First-principles data

Calculations on an F atom (bonded to 3 La of the surface) of reacted SF6 (split into F4S (on La) and 2 × F (on La)) on clean h-La<sub>2</sub>O<sub>3</sub>(0001) surface (adsorbate coverage of 0.83 per nm²) with r2SCAN+rVV10 (remark: other products may be lower) yield a shortest F–La bond length to the surface of 2.40 Å, a maximum F–La bond distance to the substrate of 2.96 Å and a perpendicular height above the outermost heavy atom of the adsorbate-free substrate of 0.7 Å.